Calculated properties

formula & symmetry & system & method & mean atomic volume [Å³ per atom] \\
\hline
ordered Cd0.5Zn0.5Se & I-42d & - & GAM & 28.0 \\
TiSi3C4 & P3m1 & under uniaxial strain of +0.8% in the [1-100] direction & GAM & 11.0 \\
TaZr2 & Cmmm & - & r2SCAN & 21.1 \\
ZrWIr6 & P-6m2 & - & r²SCAN+D3(BJ) & 14.8 \\